First-principles data

Within HISS, orthorhombic Br₃CsPb [Pnma] (uniaxial ε_[001] = +1.6%, ε⊥ = 0) is found to have a calculated band gap Eg of 4.03 eV. ZnGaAsS [R3m] (+0.75% biaxial strain in the (0001) plane) was studied in DFT-LDA, where its volume per atom equals 20.7 A^3/atom.